First-principles data

With rev-vdW-DF2, we obtain for Ta_5 on hydroxylated α-Al<sub>2</sub>O<sub>3</sub>(0001) (15.3 bridging OH nm⁻²) (most stable configuration found, no reaction with the surface) (remark: the same calculation in r2SCAN+rVV10 missed its lab check; rests on an intact structure that is metastable against reacting with the surface) an island binding energy per atom with respect to well-separated adatoms (> 0 if bound) of 3.75 eV, an adatom detachment energy (one atom, final state an isolated adatom) of 5.01 eV, an E<sub>form</sub> per atom (vs. bulk metal) of 3.04 eV, a binding energy per atom relative to free atoms (positive = bound) of 5.22 eV and a reaction energy for dissociation into adsorbed fragments of 3 and 2 atoms of 6.70 eV. With HSE06 + Boltzmann transport with a constant relaxation time, we obtain for the Li-Al compound Li<sub>9</sub>Al<sub>4</sub> (C2/m) (r²SCAN geometry, b < c < a setting) (remark: the same calculation in r2SCAN missed its lab check on Hall coefficients for a constant mean free path; a component's sign depends on the scattering that is assumed) a low-field ordinary Hall constant at 295 K, averaged over field directions (positive if hole-like) of -0.235 ×10⁻¹⁰ m³/C. With B2GP-PLYP-D3(BJ)//ωB97X-D3(BJ), we obtain for the gas-phase ion-pair formation e⁻ + MoCl5(NHtBu) → MoCl5⁻ + NHtBu⁺ (rearranged) + e⁻ (remark: not checked against measurements; the neutral has a lower form) a thermodynamic threshold (T = 0 K) of 2.86 eV. Calculations on F on C's site next to a vacancy of Si in 4H-SiC (P63mc) (in its lowest form at each charge) with r2SCAN (remark: not checked against measurements) yield a lowest principal value of the force dipole tensor at defect charge q = +1, Fermi level at the top of the valence band (positive when it dilates the crystal) of 2.2 eV, a middle principal elastic dipole moment at charge +1, Fermi level at VBM (sign convention: positive expands the crystal) of 3.2 eV and a largest principal value of the elastic dipole tensor in charge state +1 with the Fermi level at the VBM (positive for lattice expansion) of 8.0 eV. With HISS, we obtain for the vacancy-arsenic pair (VO–AsSi) in alpha-quartz SiO<sub>2</sub> (μ<sub>tot</sub>(q = +1) = 0 μB, μ<sub>tot</sub>(q = 0) = 1 μB, q = +1 in a metastable atomic configuration) (remark: such values missed their lab check) a PL FWHM (0 K, electron capture, initial charge +1) of 0.59 eV and a PL FWHM (0 K, hole capture, initial charge 0) of 0.59 eV. With harmonic transition-state theory on RPBE//rev-vdW-DF2, we obtain for Ta(CH<sub>3</sub>)<sub>2</sub>Cl<sub>2</sub>(ads) → Ta(CH<sub>3</sub>)<sub>2</sub>Cl(ads) + Cl(ads) on Al-terminated Al<sub>3</sub>Ta(110) a log10 of the forward rate constant in s⁻¹ at 200 °C of 8.2, a log10 of the forward rate constant in s⁻¹ at 300 °C of 9.0, a log10 of the forward rate constant in s⁻¹ at 400 °C of 9.6 and a log10 of the reverse rate constant in s⁻¹ at 300 °C, per site at unit coverages of 9.2. With r²SCAN ΔSCF on r²SCAN+rVV10 geometries, we obtain for a Cl atom (bonded to W; Cl-W 2.26 Å; one of 2 alike) of intact adsorbed WCl5 on p(2×2)-O/Ir(111) (0.25 ML, fcc hollow) (0.98 nm⁻² coverage) (remark: its lab check passed, but had no case like this; a bond of the surface opens) a binding energy of the Cl 2p3/2 photoemission line (zero at the Fermi level, calibrated using one measured line) of 198.05 eV. Calculations on the reaction AlMe2(OiPr) → AlMe(OiPr)* + Me* (AlMe2(OiPr) = isopropoxodimethylaluminium) at a full inhibitor layer of acetic acid (bound by AcOH → C2H3O2* + ½ H2; 7.6 per nm²) on bare Ru(0001) (1.57 nm² cell, gas at 10 Pa) with transition-state theory on r²SCAN+rVV10 (remark: not checked against measurements; from a constrained structure, not a true saddle; the final products' energy is unknown; with estimated vibrations) yield a log10(net TOF / s⁻¹) at 150 °C, without competing reactions of -41.9, a log10(net TOF / s⁻¹) at 250 °C, without competing reactions of -34.4 and a log10(net TOF / s⁻¹) at 350 °C, without competing reactions of -29.3. Calculations on the carbon-gold pair (C<sub>i</sub>–Au<sub>Si</sub>) in diamond cubic Si (charge -2, spin 1/2, about Cs symmetry, nucleus: Si with 4 Si at 2.34 to 2.36 Å, 3.23 Å from the atom with the most spin, mean of 2 alike) with HSE06 (remark: the isotropic part lacks core polarization) yield a smallest-magnitude principal value of the ²⁹Si hyperfine tensor of -26.5 MHz, a ²⁹Si principal hyperfine coupling constant (intermediate in magnitude) of -27.4 MHz and a largest-magnitude principal component of A(²⁹Si) of -37.2 MHz. With ωB97X-D3(BJ), we obtain for gaseous GeMe(OH)3 (name: trihydroxy(methyl)germane) a germanium–carbon distance of 1.920 Å, a germanium–oxygen distance (centre to ligand) of 1.775 Å, a minimum C-Ge-O angle of 111 degrees, a widest angle at germanium between Ge–C and Ge–O bonds of 112 degrees and an oxygen–germanium–oxygen angle of 107 degrees. With RPBE ΔSCF on r²SCAN+rVV10 geometries, we obtain for a Zr atom (bonded to 4 N, and to 3 Rh of the surface) of intact adsorbed Zr(NMe2)4 on bare Rh(111) (coverage 1.01 per nm²) (remark: not checked against measurements; less sure for a transition metal in a compound) a core-level Zr 3d5/2 binding-energy shift (relative to Zr bonded to 4 N in gaseous Zr(NMe2)4, after adding the adsorbate-free surface's work function) of -0.18 eV. With rev-vdW-DF2//r²SCAN+rVV10, we obtain for the etch step *WO2Cl + *Cl → WO2Cl2(g) (the W is an adatom, and takes Cl from the terrace) on W(110) with 3.5 Cl per nm² on its terrace (1.13 nm² cell) (remark: not checked against measurements) an E<sub>a</sub> of 0.43 eV, a reverse activation barrier relative to the adsorbed products of 0.08 eV and a maximum energy climb along the path through desorption, from any state to a later one of 4.69 eV. Calculations on a 5-layer stack of MoS2 in AbA CaC BcB CbC BcB stacking (stacking sequence read from the bottom up, capital letters denote anions) with HSE06-D3(BJ) on r²SCAN+rVV10 geometries (remark: not checked against measurements) yield a Δφ (electrostatic potential in vacuum, above minus below) of 102.8 mV and an out-of-plane polarization P_2D (positive upward) of 0.910 pC/m. Calculations on the third transition state in the aqueous cleavage of the Si-H bond of Si(SiH3)(OH)2-H (a cluster model of silicon) by F⁻ (3 further explicit waters, etchant at 1 mol/L, associative path; at this point: H transfer) with ωB97M-V/SMD//B3LYP-D4 yield an IAO charge on the central Si atom of 1.55 e and a leaving H atom charge (IAO) of -0.63 e. Calculations on a hydrogen interstitial defect (H<sub>i</sub>) in tantalum carbide Ta<sub>2</sub>C (P-3m1) (most stable position, H coordination: 4 Ta) with r2SCAN (remark: rough, from a coarse k-mesh) yield a V<sub>rel</sub> of 2.0 Å3. Calculations on gaseous Al(NEtMe2) (name: (ethyldimethylamine)aluminium) with B2GP-PLYP-D3(BJ)//ωB97X-D3(BJ) (remark: not checked against measurements) yield an IP_vert of 4.55 eV and an IE_ad of 4.49 eV. With r2SCAN, we obtain for a Zn atom (bonded to 4 O; 3.90 Å from the defect) at an O vacancy holding one H (charge -1; as H on metal; the missing O was bonded to 1 In, 1 Ga and 2 Zn; nearest metals In at 1.7 Å, In at 2.1 Å, Zn at 2.2 Å, Ga at 2.7 Å and Zn at 3.2 Å) in amorphous indium gallium zinc oxide with an atomic ratio of In:Ga:Zn = 1:1:2 (remark: not checked against measurements; a learned potential made the glass; metals trap two of the electrons, and in HSE06 such forms are almost never as stable as charge +1; includes a lasting rearrangement of the glass; without the cell's charged background, about 0.2 eV higher per unit of positive charge; with the core hole its sign may differ) an initial-state zinc 1s core-electron binding energy minus its mean value in the film without defects of 0.09 eV and a Zn 1s BE shift (initial state only, same atom, defective minus pristine) of -0.01 eV. With rev-vdW-DF2, we obtain for Mo(CH2CHCH2)Cp(CO)2 adsorbed on Mo(321) (remark: some starts fell apart, so it may be short-lived) a ΔZPVE on adsorption of -0.29 eV, a net Bader charge of the adsorbate of -3.02 e, an adsorption-induced work function shift Δφ for a surface area of 1.67 nm² per adsorbate of -0.43 eV and a highest harmonic wavenumber of the adsorbate of 3140 cm⁻¹. Calculations on a Ga atom (bonded to 5 O at 1.85 to 2.15 Å) in amorphous InGaZnO4 of low density (5.24 g/cm³) (defect-free, quenched sample 2) with LAK on r²SCAN geometries (remark: such values missed their lab check; a learned potential made the glass) yield a ⁷¹Ga quadrupolar coupling constant C_Q of -17.4 MHz. With rev-vdW-DF2, we obtain for the reaction Ir(acac)(CO)2* → Ir(acac)(CO)* + CO* on Al/Ir-terminated IrAl(110) (acac: acetylacetonate) a length of the breaking Ir-C bond in the transition state of 3.19 Å, a magnitude of the imaginary frequency at the transition state in the rigid-slab approximation of 21 cm⁻¹, a net QTAIM charge on the adsorbate in the transition state of -0.94 e and a zero-point energy correction to the forward activation energy of -0.02 eV. With B2GP-PLYP-D3(BJ)//ωB97X-D3(BJ), we obtain for the dipolar dissociation (DD) channel e⁻ + Ti(SiCl<sub>3</sub>)Cl<sub>3</sub> → Cl⁻ + [Ti(SiCl<sub>3</sub>)Cl<sub>2</sub>]⁺ + e⁻ (gas phase) (remark: not checked against measurements; a ground state's spin is unsure) a thermodynamic threshold (T = 0 K) of 8.09 eV. With PBEsol on r²SCAN+rVV10 geometries, we obtain for Ge in place of Al at the 180° domain wall on (10-10) in wurtzite AlN (the zigzag inversion boundary IDB*, charge +1, one defect per 185 Å² of wall) (remark: not checked against measurements; uncorrected for its images' field, which can attract the wall) a defect binding energy at the domain wall, where positive values favour binding of 0.017 eV and an abs(ΔE) between the two domains of 0.000 eV. With dielectric-dependent range-separated hybrid r²SCAN, we obtain for Sn on Hf's site in free-standing monolayer 1T-HfS2 (remark: such values missed their lab check) a charge-state transition level (0/-) referenced to the VBM of 2.31 eV, a charge-state transition level (0/-) under the CBM of 0.75 eV, a position of the 0/-1 defect transition level relative to E<sub>vac</sub> of -5.19 eV, a charge-state transition level (-/2-) referenced to the VBM of 2.69 eV, a charge-state transition level (-/2-) under the CBM of 0.37 eV and a position of the -1/-2 defect transition level relative to E<sub>vac</sub> of -4.81 eV. With ωB97M-V//PBE0-D3(BJ), we obtain for the gas-phase reaction Al(EtCp) → Al + EtCp (remark: not checked against measurements) a ΔH<sub>r</sub>(T = 298 K) of 393.3 kJ mol⁻¹.